1. Al2PAs (#166): PBEsol conduction-band effective mass 0.18 m₀
2. Pb4Ge2S3Se3 (C2/m): PBEsol E_f -0.42 eV atom⁻¹